Computed values

| Formula | System | Functional | Remark | Mean length of the stretching bonds [Å] |
|---|---|---|---|---|
| α-cristobalite SiO2(101) with 4.9 single silanols per nm² | band of the O-H stretch of hydrogen-bonded OH bonded to Si (one mode per cell) at the reacting site after the step O-H* + HfCp2Cl2 → O-Hf(C5H5)2Cl* + HCl, 1.6 nm² cell | DFT (PBEsol) | the product may have lower forms | 0.989 |